Q: What does DFT-r2SCAN give for ordered Al0.25In0.75P [P-43m, No. 215] (uniaxially strained by -2% along [111])?
A: The lowest q = 0 optical phonon frequency ν_opt (minus sign if imaginary) is 68.92 cm-1, the average high-frequency dielectric constant is 8.886 and the n_avg (long-wavelength limit, mean over directions) is 2.981.